Calculated properties

- substitutional magnesium (Mg_Hf) near the interface in an amorphous HfO2-on-InGaZn4O7 stack, both layers amorphous, 0.7 Å into the amorphous HfO2 from interface 1, at a site bonded to 5 O: DFT-HSE06 (remark: one site in one model; a metastable level; involves a charge at which the stack's own anions bond to each other; this method missed its lab check; includes rebonding) Franck–Condon (vertical) transition level from charge -1 to 0, above Ev of a-InGaZn4O7 0.22 eV, lattice relaxation energy following the vertical -1 → 0 transition 1.67 eV, mass-weighted displacement ΔQ between charge states 0 and -1 7.7 amu^½ Å
- N on O's site near the interface of amorphous Al2O3 on amorphous InGaZn4O7, 0.3 Å into the amorphous Al2O3 from interface 1, at a site bonded to 1 Al + 1 Ga + 2 Zn: DFT-HSE06 (remark: one site in one model; a metastable level; the glass itself may hold the carrier; includes a wider rearrangement of the stack; not converged with the cell's size; this method missed its lab check; includes rebonding) Franck–Condon (vertical) transition level from charge +3 to +2, above Ev of a-InGaZn4O7 2.61 eV, lattice relaxation energy following the vertical +3 → +2 transition 1.95 eV, mass-weighted displacement ΔQ between charge states +3 and +2 5.0 amu^½ Å